DFT results

Compound	Symmetry	Case	Functional	Result
alpha-Al$_{2}$O$_{3}$	-	aluminum-site germanium adjacent to aluminum-site calcium, +1 charge state, S = 1/2, symmetry close to C1	DD-PBE0 on HSE06 geometries	net spin on all the Al atoms -0.02 electrons; net spin on all the Ca atoms 0.01 electrons; net spin on all the Ge atoms 0.00 electrons; net spin on all the O atoms 1.00 electrons
wurtzite AlN	P6$_{3}$mc	aluminum-site nickel, charge state -2, total spin 1/2, point group approx. Cs	HSE06	net spin on all the Al atoms -0.01 electrons; net spin on all the N atoms 0.04 electrons; net spin on all the Ni atoms 0.98 electrons